First-principles data

Compound & Symmetry & Case & Functional & Formation energy [eV per atom] \\
\hline
Rh2BiSbS2 & #4 & 2/2 superlattice & DFT-PBEsol & -0.6 \\